Calculations on Y on a lattice site in silicon-I (charge 0, spin 1/2, about C1 symmetry, nucleus: Y with 6 Si at 2.70 to 3.31 Å, part of the defect, 2.8 Å from the atom with the most spin) with DD-PBE0 on HSE06 geometries (remark: sensitive to the k-mesh) yield a Voronoi atomic spin population ρ of 0.051 electrons.
Calculations on the aqueous cleavage of the Sn-N bond of Sn(OH)3-NHSn(OH)3 (a cluster model of the oxidised surface of a nitride of Sn) by HF2⁻ (3 further explicit waters, etchant at 1 mol/L, a path on which the metal first binds the new group) with r2SCAN-D4/SMD//B3LYP-D4 (remark: this method missed its lab check; includes the metal's uptake of water; the metal may hold too few waters; forms with a further bridge, which can be much lower, were left out) yield a ΔG(separated reactants → product complex) at 25 °C of -148.6 kJ mol⁻¹.
With transition-state theory on r2SCAN+rVV10, we obtain for the reaction C3H10NSi* + H2 → C3H11NSi + H* at a full inhibitor layer of hexamethyldisilazane (bound by SiMe3(NHSiMe3) → SiC3H10N* + SiC3H9*; 1.3 per nm²) on clean Mo(110) (surface cell area 1.54 nm², p = 10 Pa) (remark: this method missed its lab check on layers' densities and losses) an E<sub>a</sub> for desorption of the gaseous product (Arrhenius, 250 °C) of 1.18 eV, a log10(ν<sub>des</sub> / s⁻¹) of the gaseous product at 250 °C of 18.0 and a log10 of the desorption rate constant of the gaseous product in s⁻¹ at 250 °C of 6.7.
Calculations on Si on Co's site paired with one Co vacancy in CoSi2 (Fm-3m) with RPBE (remark: not checked against measurements) yield an association energy for Co vacancy and Si on Co's site (positive if bound) of -0.13 eV.